cubic barium phosphide (Ba2P) (Fd-3m, #227), (001) slab, 6.6 Å thick layer
functional: WC
remark: doubtful: it includes the strain energy of another functional's geometry
surface energy: 0.45 J/m²

GaAl2As3 (Pmn21), (100) surface, 6.0 Å film
functional: optB86b-vdW
remark: doubtful: it includes the strain energy of another functional's geometry
surface energy: 0.91 J/m²

rhombohedral CuO2Br (R-3m, #166), (11-20) slab, 9.4 Å thick layer
functional: HSE06 hybrid DFT
remark: doubtful: it includes the strain energy of another functional's geometry
surface energy: 0.31 J/m²

TiRhGe (P63/mmc), (11-20) surface, 8.6 Å film
functional: DFT-LDA
remark: doubtful: it includes the strain energy of another functional's geometry
surface energy: 2.08 J/m²